Relaxed structures from a DFT study of these cases:
- an O vacancy with 2 N in place of 2 O beside it near the interface of amorphous HfO2 on amorphous SiO2
- an O vacancy near the interface of amorphous HfO2 on amorphous SiO2

They can include metastable forms and reference structures, such as a clean host or a free molecule. Learned potentials proposed many of the starting structures, and made any amorphous part.

A periodic cell (Hf40N2O147Si35, charge +4), relaxed in HSE06:
224
Lattice="11 0 0 0 11 0 0 0 24.3671" pbc="T T T"
Hf 8.003 7.347 0.042
Si 7.986 2.302 0.175
O 7.012 3.622 0.183
Hf 3.21 10.69 0.226
O 1.133 3.26 0.545
O 0.715 8.589 0.455
Hf 4.314 7.564 0.828
O 7.028 1.165 0.922
O 9.309 2.754 1.042
Hf 10.578 4.652 1.074
O 8.72 5.724 1.241
O 6.223 8.051 1.23
Hf 10.747 10.191 1.221
O 1.512 0.189 1.355
O 8.988 8.63 1.424
Hf 7.268 10.015 1.491
O 3.92 0.803 1.853
O 3.37 9.209 1.891
O 9.089 0.116 2.006
Hf 2.201 2.089 1.997
O 4.163 3.263 2.341
O 0.53 5.944 2.341
O 3.364 6.65 2.403
Hf 5.655 1.862 2.518
Hf 7.77 4.875 2.837
O 7.376 2.89 2.893
O 5.802 10.736 2.908
O 0.241 1.707 3.012
O 0.187 9.034 2.968
Hf 9.258 1.876 3.058
O 9.742 4.154 3.176
Hf 1.661 7.613 3.2
O 5.824 5.427 3.345
O 1.755 3.657 3.357
O 7.621 9.24 3.375
Hf 3.809 4.915 3.453
Hf 9.341 8.255 3.494
Hf 3.701 10.436 3.485
O 8.183 6.59 3.922
O 2.628 1.086 3.965
Hf 0.291 5.03 4.306
O 8.261 0.614 4.441
O 5.507 1.637 4.533
O 2.798 8.742 4.484
O 2.162 5.99 4.579
O 10.89 7.097 4.59
Hf 6.686 10.215 4.843
Hf 1.104 2.072 4.888
O 9.908 2.436 5.245
O 3.866 3.857 5.237
O 7.377 4.399 5.16
Hf 6.543 6.302 5.224
O 4.654 10.265 5.278
O 6.138 8.274 5.371
O 0.226 0.243 5.504
O 9.186 8.894 5.482
O 4.502 6.318 5.556
O 1.226 3.886 5.833
O 10.022 5.231 5.985
Hf 4.469 2.139 6.082
Hf 4.177 8.356 6.082
Hf 9.234 0.507 6.177
Hf 8.743 3.737 6.336
Hf 9.915 7.302 6.425
Hf 2.782 5.218 6.47
O 2.337 1.49 6.58
O 7.374 10.69 6.751
O 7.896 6.534 6.896
Hf 1.139 10.524 7.096
O 0.377 8.532 7.17
O 8.355 1.957 7.263
O 2.76 9.389 7.314
O 5.906 2.852 7.384
O 1.032 5.901 7.646
O 4.647 0.752 7.719
O 3.324 6.877 7.678
O 3.484 3.797 7.824
O 5.066 8.815 7.917
O 10.384 0.014 7.958
Hf 6.723 0.952 8.247
O 8.963 4.255 8.414
O 5.653 5.71 8.404
Hf 2.346 2.224 8.518
Hf 1.641 7.713 8.557
O 0.704 3.133 8.799
O 2.03 0.267 8.902
Hf 7.693 6.078 8.874
Hf 3.946 10.257 8.928
Hf 10.87 4.874 9.021
O 9.697 6.781 8.958
Hf 5.238 3.793 9.114
Hf 4.854 7.376 9.298
O 8.512 0.974 9.607
O 6.028 10.502 9.59
O 6.904 7.692 9.682
O 3.123 8.505 9.715
O 0.418 9.05 9.827
O 6.353 2.249 9.875
O 3.799 2.347 9.935
Hf 10.206 10.875 9.963
O 7.032 4.559 10.096
Hf 8.296 2.97 10.159
O 0.93 6.282 10.217
N 3.644 6.044 10.706
O 9.062 9.327 10.704
O 10.052 3.985 10.799
N 3.66 4.819 10.775
Hf 10.319 7.646 10.758
Hf 7.029 9.408 10.941
O 10.775 1.27 11.217
O 5.097 8.444 11.219
O 3.862 10.715 11.258
O 8.773 6.657 11.641
Hf 4.219 1.635 11.714
Hf 2.038 5.817 12.108
O 7.306 10.971 12.103
O 8.351 2.417 12.222
Si 4.14 9.359 12.155
Hf 10.397 2.761 12.454
O 0.471 7.206 12.507
O 2.597 2.154 12.583
O 5.793 2.002 12.809
Si 7.26 1.34 12.928
O 7.119 8.188 12.886
O 2.843 8.736 12.878
Si 8.248 7.006 13.11
O 0.785 4.37 13.168
O 5.139 9.803 13.384
O 3.24 6.162 13.55
O 1.94 10.928 13.673
Si 1.86 1.51 13.896
O 0.316 1.916 13.956
O 7.678 5.778 13.973
O 9.409 7.768 13.953
Si 10.982 7.492 14.065
Si 6.165 8.782 14.136
Si 2.171 9.456 14.216
O 7.74 1.081 14.442
O 9.592 4.122 14.439
O 5.371 7.471 14.612
O 0.77 8.767 14.582
Si 0.172 4.597 14.717
O 5.007 4.773 14.819
Si 4.307 6.233 14.761
O 0.317 6.189 14.931
O 2.75 1.976 15.118
O 7.209 9.555 15.074
Si 8.271 4.848 15.175
O 3.106 9.429 15.498
Si 7.87 10.968 15.617
O 7.165 3.845 15.769
O 0.679 3.894 16.043
Si 5.565 3.928 16.105
O 9.408 10.944 16.121
O 3.549 6.442 16.163
O 4.957 2.445 16.298
O 8.859 5.759 16.358
Si 3.445 1.936 16.572
O 7.049 0.335 16.942
O 0.451 1.393 16.948
Si 3.498 9.897 17
O 5.076 9.73 17.113
O 3.265 0.474 17.194
Si 0.975 2.898 17.311
Si 10.107 0.615 17.441
O 5.094 4.731 17.437
O 2.577 2.927 17.508
Si 4.312 6.152 17.571
O 5.483 7.231 17.746
Si 8.977 5.765 17.984
Si 6.296 10.334 17.952
O 2.735 8.995 18.072
O 9.214 1.748 18.195
O 10.343 6.501 18.405
O 7.159 9.053 18.442
O 8.814 4.265 18.511
O 10.373 10.481 18.555
O 0.237 3.351 18.669
O 3.243 6.417 18.74
O 7.803 6.552 18.688
Si 6.616 7.578 18.826
Si 9.685 3.041 19.055
Si 2.704 7.88 19.244
O 5.924 0.165 19.276
O 1.206 7.736 19.72
Si 10.701 7.221 19.811
Si 9.832 10.135 20.048
O 9.802 8.527 20.165
O 6.037 7.399 20.32
O 8.362 10.733 20.34
Si 6.897 0.372 20.548
O 3.631 8.386 20.483
O 9.471 2.842 20.649
O 7.019 1.952 20.816
O 10.495 6.127 21
O 10.836 10.829 21.125
Si 4.749 7.523 21.279
Si 8.169 2.754 21.604
O 4.036 6.134 21.695
O 6.176 10.678 21.811
O 7.64 4.216 22.036
O 1.005 7.486 22.503
Si 0.354 0.284 22.569
O 0.912 1.822 22.57
Si 10.651 6.538 22.558
O 5.333 8.296 22.604
O 2.528 4.048 22.753
O 5.112 4.07 22.847
Si 3.823 5.049 22.89
O 1.662 10.25 22.937
O 8.429 1.969 23.023
Si 6.062 9.686 23.04
O 9.378 7.376 23.055
Si 6.6 4.533 23.237
Si 1.873 2.763 23.483
Si 1.54 8.629 23.458
O 10.82 5.332 23.634
O 6.689 6.064 23.662
O 7.472 9.377 23.798
O 10.37 10.963 23.783
O 3.109 8.601 23.861
O 2.951 1.75 24.174
O 3.818 5.887 24.268
O 5.179 10.326 24.252

A periodic cell (Hf40N2O147Si35, charge +3, net moment 1 μB), relaxed in HSE06:
224
Lattice="11 0 0 0 11 0 0 0 24.3671" pbc="T T T"
Hf 7.989 7.34 0.05
Si 7.954 2.287 0.191
O 6.988 3.611 0.189
Hf 3.207 10.677 0.237
O 0.686 8.583 0.45
O 1.117 3.249 0.55
Hf 4.29 7.548 0.845
O 6.998 1.152 0.941
O 9.281 2.735 1.051
Hf 10.551 4.633 1.077
O 6.199 8.039 1.231
Hf 10.729 10.18 1.239
O 1.494 0.169 1.338
O 8.691 5.713 1.258
O 8.963 8.614 1.436
Hf 7.248 9.998 1.509
O 3.911 0.778 1.862
O 3.367 9.198 1.9
O 9.057 0.092 2.013
Hf 2.18 2.055 2.004
O 4.141 3.241 2.344
O 0.511 5.902 2.337
O 3.335 6.637 2.403
Hf 5.628 1.841 2.564
O 7.345 2.882 2.915
Hf 7.743 4.873 2.867
O 5.789 10.72 2.933
O 0.206 1.66 3.003
O 0.168 9.007 2.974
Hf 9.231 1.857 3.072
O 9.714 4.129 3.177
Hf 1.641 7.588 3.24
O 1.718 3.606 3.362
Hf 3.8 4.896 3.449
O 5.8 5.423 3.369
O 7.59 9.207 3.39
Hf 9.319 8.232 3.517
Hf 3.688 10.4 3.512
O 2.572 1.023 3.929
O 8.156 6.571 3.959
Hf 0.274 4.981 4.305
O 8.241 0.588 4.45
O 2.777 8.711 4.514
O 5.449 1.617 4.571
O 2.143 5.945 4.564
O 10.882 7.057 4.582
Hf 1.082 2.022 4.888
Hf 6.675 10.186 4.875
O 9.895 2.403 5.234
O 3.871 3.86 5.212
O 7.339 4.379 5.192
Hf 6.524 6.28 5.298
O 4.646 10.205 5.297
O 0.22 0.208 5.522
O 6.156 8.254 5.451
O 9.204 8.885 5.482
O 4.466 6.337 5.573
O 1.215 3.839 5.837
O 9.996 5.181 5.966
Hf 9.227 0.459 6.187
Hf 4.47 2.174 6.16
Hf 4.198 8.339 6.167
Hf 8.717 3.697 6.343
Hf 9.936 7.261 6.435
O 2.352 1.441 6.547
Hf 2.764 5.195 6.459
O 7.364 10.671 6.767
O 7.945 6.584 6.886
Hf 1.152 10.488 7.119
O 8.346 1.922 7.248
O 0.366 8.541 7.156
O 5.894 2.853 7.436
O 2.759 9.322 7.385
O 0.939 5.934 7.55
O 4.654 0.671 7.734
O 3.468 3.747 7.74
O 3.292 6.769 7.753
O 10.392 0.014 7.974
O 5.032 8.681 8.05
O 5.711 5.718 8.239
Hf 6.705 0.97 8.267
O 8.911 4.253 8.4
Hf 2.305 2.182 8.482
Hf 1.627 7.696 8.541
O 0.688 3.142 8.813
O 2.034 0.232 8.902
Hf 7.66 6.105 8.864
Hf 10.843 4.879 8.961
O 9.703 6.776 8.961
Hf 4.003 10.21 9.039
Hf 5.158 3.892 9.178
Hf 4.739 7.197 9.431
O 6.114 10.469 9.536
O 8.527 1.03 9.616
O 3.732 2.336 9.812
O 6.792 7.591 9.812
O 3.077 8.386 9.788
O 0.418 9.044 9.807
O 6.287 2.28 9.912
Hf 10.181 10.859 9.975
O 6.981 4.613 10.098
Hf 8.209 3.005 10.165
O 0.978 6.218 10.154
N 3.901 5.353 10.503
O 9.063 9.286 10.665
O 10.012 3.967 10.762
Hf 10.382 7.622 10.775
Hf 7.023 9.385 10.935
O 4.035 10.978 11.244
O 10.799 1.191 11.31
O 5.024 8.611 11.254
N 3.911 4.339 11.393
O 8.821 6.636 11.615
Hf 4.2 2.086 11.734
Hf 2.219 5.686 11.946
O 7.377 10.96 12.073
O 8.351 2.421 12.196
Si 4.202 9.66 12.212
Hf 10.398 2.785 12.349
O 0.642 7.188 12.417
O 2.517 1.945 12.662
O 5.815 1.974 12.843
Si 7.279 1.315 12.912
O 0.898 4.38 12.918
O 7.207 8.213 12.885
O 2.822 9.225 12.907
Si 8.342 7.027 13.09
O 3.315 6.417 13.361
O 5.26 9.9 13.444
O 9.579 7.725 13.869
O 1.301 0.011 14.02
Si 1.764 1.543 14.034
O 7.739 5.83 13.966
Si 0.149 7.329 13.989
O 0.384 2.41 14.119
Si 6.257 8.824 14.134
O 9.609 4.076 14.293
Si 2.048 9.614 14.296
O 7.802 1.066 14.42
Si 0.267 4.327 14.58
Si 4.315 6.339 14.628
O 5.443 7.526 14.606
O 4.957 4.841 14.697
O 0.941 8.526 14.668
O 0.396 5.961 14.756
Si 8.349 4.83 15.095
O 7.327 9.542 15.096
O 2.778 1.905 15.192
O 3.069 9.749 15.51
Si 7.947 10.98 15.615
O 7.155 3.905 15.666
Si 5.558 4.027 15.991
O 3.519 6.542 16.017
O 9.485 0.009 16.125
O 0.664 3.937 16.098
O 4.969 2.548 16.27
O 9 5.636 16.315
Si 3.487 2.012 16.637
O 7.124 0.344 16.944
O 0.517 1.433 17.019
Si 3.514 10.036 17.032
O 5.093 9.816 17.064
O 5.09 4.867 17.303
O 3.365 0.601 17.385
Si 1.001 2.966 17.353
Si 4.236 6.243 17.445
Si 10.155 0.661 17.466
O 2.608 3.036 17.526
O 5.341 7.361 17.747
Si 8.978 5.758 17.933
Si 6.316 10.367 17.934
O 2.74 9.072 18.048
O 9.255 1.795 18.21
O 7.696 6.542 18.422
O 10.287 6.557 18.411
O 7.13 9.064 18.454
O 8.821 4.309 18.598
O 3.121 6.439 18.591
O 10.384 10.507 18.57
O 0.261 3.4 18.722
Si 6.563 7.58 18.759
Si 9.71 3.079 19.096
Si 2.679 7.907 19.172
O 5.939 0.203 19.256
O 1.187 7.795 19.694
Si 10.688 7.255 19.81
Si 9.83 10.157 20.055
O 9.781 8.55 20.181
O 6.061 7.314 20.276
O 8.364 10.765 20.333
O 3.657 8.34 20.4
Si 6.896 0.395 20.54
O 9.485 2.839 20.686
O 7.017 1.973 20.818
O 10.497 6.148 20.993
O 10.832 10.836 21.14
Si 4.763 7.489 21.224
Si 8.171 2.755 21.623
O 4.029 6.118 21.673
O 6.184 10.689 21.8
O 7.65 4.219 22.058
O 1 7.476 22.508
O 5.332 8.3 22.532
Si 0.349 0.278 22.587
O 0.907 1.814 22.581
Si 10.641 6.534 22.56
O 2.524 4.036 22.755
O 5.109 4.065 22.832
Si 3.818 5.042 22.878
O 1.656 10.24 22.941
O 8.4 1.953 23.038
Si 6.054 9.677 23.015
O 9.365 7.366 23.059
Si 6.591 4.528 23.245
Si 1.868 2.756 23.496
Si 1.528 8.621 23.466
O 10.798 5.32 23.631
O 6.672 6.061 23.666
O 7.45 9.36 23.798
O 10.36 10.954 23.796
O 3.097 8.585 23.87
O 2.945 1.741 24.184
O 5.162 10.312 24.221
O 3.812 5.88 24.255

A periodic cell (Hf40N2O147Si35, charge +2), relaxed in HSE06:
224
Lattice="11 0 0 0 11 0 0 0 24.3671" pbc="T T T"
O 6.998 3.607 0.13
Hf 8.034 7.324 0.104
Si 8.017 2.327 0.175
Hf 3.224 10.694 0.239
O 0.744 8.593 0.434
O 1.166 3.259 0.563
O 7.07 1.173 0.908
Hf 4.342 7.575 0.867
O 9.332 2.789 1.048
Hf 10.613 4.665 1.131
Hf 10.777 10.181 1.218
O 1.533 0.203 1.349
O 8.734 5.72 1.323
O 6.26 8.025 1.257
O 9.044 8.644 1.434
Hf 7.334 10.031 1.495
O 3.952 0.808 1.85
O 3.365 9.201 1.908
O 9.146 0.151 1.984
Hf 2.242 2.104 2.032
O 4.228 3.272 2.361
O 0.587 5.957 2.365
O 3.446 6.645 2.436
Hf 5.709 1.87 2.526
O 7.426 2.908 2.905
O 5.854 10.736 2.864
O 0.315 1.743 3.036
Hf 7.838 4.888 2.987
O 0.252 9.038 2.963
Hf 9.333 1.905 3.083
O 9.826 4.157 3.213
Hf 1.741 7.626 3.244
O 1.846 3.683 3.37
O 7.703 9.264 3.374
Hf 3.881 4.903 3.519
O 5.903 5.415 3.463
Hf 9.421 8.269 3.545
Hf 3.738 10.446 3.492
O 2.687 1.101 3.978
O 8.262 6.625 4.022
O 8.351 0.649 4.415
Hf 0.369 5.063 4.365
O 5.55 1.614 4.52
O 2.85 8.765 4.514
O 2.26 6.018 4.602
O 10.986 7.118 4.622
Hf 6.742 10.253 4.812
Hf 1.188 2.12 4.948
O 4.714 10.263 5.234
O 10.006 2.458 5.29
O 3.947 3.881 5.301
O 7.539 4.424 5.272
Hf 6.648 6.334 5.369
O 6.216 8.303 5.374
O 0.345 0.28 5.508
O 9.308 8.917 5.493
O 4.601 6.359 5.655
O 1.334 3.954 5.826
O 10.099 5.263 6.041
Hf 4.515 2.09 6.113
Hf 4.26 8.415 6.138
Hf 9.337 0.495 6.174
Hf 8.878 3.717 6.5
Hf 2.893 5.272 6.537
Hf 10.025 7.332 6.493
O 2.435 1.577 6.626
O 7.477 10.671 6.647
O 7.973 6.63 7.014
Hf 1.266 10.646 7.137
O 0.488 8.575 7.169
O 5.934 2.895 7.347
O 8.496 1.883 7.351
O 2.85 9.482 7.367
O 4.846 0.608 7.537
O 1.143 5.967 7.639
O 3.439 6.953 7.731
O 5.2 8.887 7.924
O 10.449 10.958 7.914
O 3.534 3.918 7.97
Hf 6.814 0.783 8.24
O 0.464 3.12 8.313
O 9.002 4.367 8.507
O 5.727 5.745 8.572
Hf 1.728 7.78 8.584
Hf 2.268 2.486 8.7
O 2.036 0.46 8.938
Hf 0.023 4.879 9.033
Hf 7.806 6.148 9.025
O 9.854 6.796 9.023
Hf 3.951 10.492 9.042
Hf 5.439 3.713 9.092
Hf 4.973 7.56 9.287
O 8.256 10.711 9.366
O 6.899 2.283 9.639
O 4.178 2.045 9.683
O 7.014 7.823 9.701
O 3.225 8.578 9.729
O 5.866 10.651 9.685
O 0.49 9.043 9.823
Hf 10.154 10.673 9.879
O 1.195 6.365 10.21
O 7.073 4.67 10.305
Hf 8.401 3.22 10.561
N 1.984 3.571 10.62
O 10.252 1.474 10.722
O 10.255 4.167 10.855
Hf 10.461 7.61 10.883
Hf 7.211 9.618 10.851
O 9.307 9.248 11.108
N 3.313 4.026 11.226
O 5.145 8.593 11.22
O 3.785 10.885 11.245
O 8.828 6.605 11.617
Hf 3.913 2.003 11.683
Hf 0.366 2.703 11.856
Hf 2.014 5.468 11.975
O 7.347 0.108 12.106
Si 4.177 9.564 12.123
O 8.042 2.624 12.361
O 2.099 1.627 12.512
O 0.552 7.048 12.552
O 5.54 1.966 12.714
O 7.24 8.302 12.813
O 2.851 9.023 12.892
Si 7.079 1.445 12.951
Si 8.311 7.077 13.069
O 0.842 4.319 13.226
O 3.281 6.282 13.219
O 5.199 9.936 13.354
O 0.024 1.983 13.729
O 9.527 7.765 13.909
Si 1.433 1.27 13.994
O 7.652 5.921 13.972
Si 6.196 8.838 14.001
Si 0.059 7.294 14.103
O 1.245 10.703 14.097
Si 2.133 9.387 14.308
O 5.373 7.515 14.378
O 7.396 1.122 14.508
O 9.417 4.126 14.525
Si 4.278 6.318 14.483
O 4.9 4.821 14.594
Si -0.001 4.412 14.682
O 1.039 8.33 14.783
O 2.525 1.826 15.015
O 0.183 5.982 14.989
O 7.146 9.533 15.095
Si 8.171 4.943 15.17
O 3.199 9.567 15.485
Si 7.669 10.996 15.625
O 7.016 3.956 15.711
Si 5.409 3.982 15.895
O 3.566 6.59 15.918
O 4.808 2.486 15.989
O 0.538 3.691 15.988
O 9.214 0.003 16.135
Si 3.356 1.934 16.407
O 8.679 5.847 16.411
O 6.822 0.279 16.966
O 0.382 1.27 16.967
Si 3.428 9.944 17.036
O 3.361 0.535 17.17
O 4.832 4.707 17.227
Si 0.903 2.793 17.275
Si 4.304 6.238 17.326
Si 9.991 0.565 17.446
O 2.507 2.892 17.39
O 4.916 9.56 17.448
O 5.672 7.066 17.512
Si 8.928 5.754 18.004
O 2.465 9.141 18.039
Si 6.22 10.261 18.049
O 9.155 1.705 18.25
O 10.318 6.452 18.422
O 7.155 8.997 18.446
O 8.807 4.226 18.468
O 3.293 6.617 18.513
O 10.26 10.41 18.541
O 0.224 3.272 18.654
Si 6.603 7.502 18.749
O 7.833 6.518 18.863
Si 9.669 3.018 19.05
Si 2.636 7.965 19.148
O 5.939 0.104 19.387
O 1.206 7.615 19.709
Si 10.688 7.161 19.828
Si 9.829 10.096 20.074
O 5.855 7.336 20.162
O 9.838 8.492 20.213
O 3.55 8.461 20.408
O 8.368 10.675 20.437
Si 6.93 0.374 20.621
O 9.509 2.873 20.656
O 7.081 1.963 20.803
O 10.487 6.09 21.041
O 10.871 10.829 21.098
Si 4.656 7.57 21.197
Si 8.21 2.778 21.611
O 3.925 6.209 21.684
O 6.212 10.796 21.939
O 7.661 4.237 22.018
O 1.018 7.483 22.497
O 5.345 8.351 22.464
Si 0.386 0.276 22.554
O 0.94 1.818 22.575
Si 10.662 6.536 22.589
O 2.539 4.062 22.77
O 5.121 4.152 22.767
Si 3.812 5.1 22.875
O 1.698 10.246 22.915
O 8.486 1.997 23.025
O 9.395 7.374 23.092
Si 6.074 9.676 23.053
Si 6.611 4.558 23.211
Si 1.575 8.624 23.445
Si 1.898 2.764 23.499
O 10.84 5.345 23.68
O 6.723 6.081 23.655
O 7.479 9.337 23.806
O 10.401 10.942 23.762
O 3.141 8.595 23.858
O 2.99 1.75 24.16
O 3.849 5.915 24.264
O 5.188 10.255 24.293

A periodic cell (Hf40N2O147Si35, charge +1, net moment 1 μB), relaxed in HSE06:
224
Lattice="11 0 0 0 11 0 0 0 24.3671" pbc="T T T"
O 6.987 3.699 0.047
Hf 8.001 7.376 0.106
Si 7.956 2.398 0.156
Hf 3.256 10.78 0.256
O 0.724 8.707 0.464
O 1.133 3.294 0.568
O 7.017 1.284 0.942
Hf 4.3 7.621 0.901
O 9.27 2.845 1.041
Hf 10.573 4.688 1.135
O 6.213 8.04 1.192
O 1.557 0.27 1.294
Hf 10.767 10.322 1.253
O 9.02 8.742 1.37
O 8.686 5.868 1.469
Hf 7.263 10.122 1.464
O 3.95 0.906 1.887
O 3.379 9.293 1.917
O 9.048 0.175 1.962
Hf 2.189 2.132 2.063
O 0.628 5.942 2.291
O 4.21 3.406 2.503
O 3.445 6.729 2.496
Hf 5.654 1.978 2.697
O 0.205 9.142 2.939
O 5.825 10.809 2.928
O 0.211 1.624 2.957
O 7.372 3.046 2.984
Hf 9.253 1.944 3.056
O 9.816 4.18 3.197
Hf 7.882 5.014 3.195
Hf 1.673 7.702 3.247
O 7.54 9.154 3.266
O 1.653 3.595 3.401
Hf 9.345 8.307 3.392
Hf 3.722 10.5 3.524
Hf 3.982 5.076 3.661
O 5.96 5.517 3.663
O 2.552 1.061 3.946
O 8.17 0.642 4.325
Hf 0.393 5.067 4.298
O 8.346 6.699 4.293
O 10.947 7.185 4.426
O 2.76 8.814 4.529
O 5.311 1.696 4.634
O 2.203 6.047 4.619
Hf 6.706 10.112 4.81
Hf 1.123 2.08 4.965
O 9.991 2.391 5.159
O 4.713 10.183 5.231
O 9.242 9.136 5.283
O 3.896 3.913 5.351
O 7.637 4.469 5.455
O 6.17 8.209 5.475
O 0.273 0.25 5.568
O 4.471 6.352 5.604
Hf 6.563 6.25 5.71
O 1.274 3.939 5.806
Hf 9.227 0.43 6.015
O 10.166 5.371 5.954
Hf 9.879 7.391 6.223
Hf 4.186 8.398 6.169
Hf 4.397 2.181 6.334
Hf 9.109 3.707 6.551
Hf 2.765 5.217 6.568
O 2.383 1.609 6.674
O 7.347 10.676 6.674
O 8.09 6.874 7.041
O 8.408 1.896 7.128
O 0.446 8.35 7.078
Hf 0.924 10.397 7.189
O 4.878 0.55 7.535
O 2.744 9.593 7.465
O 5.935 2.812 7.599
O 3.354 6.949 7.67
O 1.179 5.777 7.821
O 9.911 10.527 7.753
O 3.447 3.753 7.948
O 0.133 3.166 8.037
O 5.921 5.785 8.015
O 5.104 8.789 7.956
Hf 6.828 0.943 8.132
O 8.928 4.419 8.421
Hf 1.68 7.685 8.602
Hf 1.897 2.402 8.679
O 0.963 0.585 8.787
Hf 7.883 6.157 8.952
Hf 4.083 10.36 8.988
Hf 5.256 4.084 9.103
Hf 10.943 4.771 9.18
O 9.866 6.725 9.165
Hf 4.85 7.34 9.358
O 3.408 1.326 9.588
O 6.122 10.555 9.601
O 8.341 1.23 9.651
O 6.886 7.684 9.729
O 3.209 8.514 9.744
O 0.441 9.11 9.703
Hf 10.161 10.897 9.753
O 6.985 4.681 10.101
O 1.112 6.506 10.231
N 3.959 5.46 10.287
O 5.73 2.533 10.363
N 1.498 3.793 10.39
Hf 8.009 2.975 10.651
O 9.096 9.343 10.669
Hf 10.452 7.727 10.837
O 9.823 3.827 10.893
Hf 7.083 9.381 10.959
O 10.784 1.087 11.142
O 5.155 8.342 11.283
O 4.01 10.615 11.32
Hf 4.23 1.604 11.481
O 8.862 6.635 11.586
Hf 2.157 5.503 11.684
Hf 0.316 2.802 11.871
Si 4.235 9.286 12.225
O 7.297 10.876 12.191
O 2.496 2.068 12.402
O 7.848 2.431 12.488
O 0.626 7.1 12.488
O 7.253 8.15 12.891
O 2.885 8.737 12.897
O 5.442 1.532 13.008
Si 7.018 1.174 13.103
O 0.955 4.452 13.149
Si 8.372 6.954 13.071
O 3.442 5.969 13.151
O 5.215 9.652 13.483
Si 1.884 1.512 13.849
O 0.387 2.042 13.777
O 1.953 10.919 13.841
O 7.76 5.75 13.934
O 9.56 7.696 13.883
Si 0.138 7.371 14.025
Si 6.246 8.602 14.144
Si 2.228 9.408 14.236
Si 4.348 6.042 14.474
O 5.465 7.246 14.478
O 7.508 0.877 14.608
O 9.658 4.149 14.552
O 0.852 8.679 14.597
Si 0.244 4.524 14.66
O 5.034 4.58 14.661
O 2.833 2.091 14.988
O 0.396 6.115 14.972
Si 8.339 4.857 15.175
O 7.212 9.31 15.222
O 3.221 9.296 15.482
Si 7.799 10.773 15.725
O 7.213 3.855 15.765
O 3.572 6.328 15.88
O 0.786 3.826 15.996
Si 5.604 3.854 16.002
O 9.359 10.847 16.174
O 5.039 2.358 16.26
Si 3.497 1.916 16.444
O 8.784 5.847 16.376
O 0.446 1.332 16.89
O 3.259 0.435 16.988
Si 3.436 9.852 16.976
O 7.011 0.122 17.078
Si 1.025 2.828 17.244
O 5.024 4.668 17.288
Si 4.301 6.123 17.322
Si 10.11 0.568 17.427
O 4.941 9.608 17.413
O 2.627 2.824 17.463
O 5.553 7.106 17.573
Si 8.969 5.756 17.978
O 2.485 9.045 17.986
Si 6.23 10.205 18.126
O 9.242 1.708 18.202
O 8.903 4.225 18.431
O 10.308 6.518 18.444
O 3.218 6.48 18.464
O 0.309 3.276 18.624
O 7.07 8.918 18.626
O 10.41 10.468 18.573
O 7.782 6.434 18.777
Si 6.541 7.403 18.808
Si 9.754 3.013 19.018
Si 2.653 7.877 19.096
O 5.919 0.121 19.407
O 1.241 7.602 19.743
Si 10.704 7.205 19.852
Si 9.879 10.157 20.074
O 5.866 7.116 20.241
O 9.878 8.553 20.218
O 3.641 8.426 20.271
O 8.395 10.725 20.363
Si 6.959 0.422 20.598
O 9.555 2.877 20.626
O 7.119 2.011 20.736
O 10.477 6.149 21.068
O 10.877 10.894 21.126
Si 4.657 7.565 21.196
Si 8.239 2.815 21.571
O 3.822 6.302 21.751
O 7.677 4.28 21.931
O 6.273 10.882 21.946
O 5.326 8.458 22.388
O 1.002 7.542 22.55
Si 0.4 0.346 22.576
O 0.959 1.884 22.571
Si 10.635 6.608 22.618
O 5.121 4.243 22.68
O 2.527 4.129 22.805
Si 3.802 5.155 22.904
O 1.705 10.31 22.922
O 8.455 2.049 23.006
Si 6.077 9.741 23.03
Si 6.624 4.627 23.117
O 9.379 7.463 23.1
Si 1.899 2.819 23.52
O 6.763 6.152 23.536
Si 1.56 8.702 23.483
O 10.762 5.394 23.691
O 10.402 0.044 23.776
O 7.465 9.382 23.792
O 3.133 8.652 23.879
O 3.013 1.823 24.159
O 3.885 5.934 24.311
O 5.219 10.331 24.287
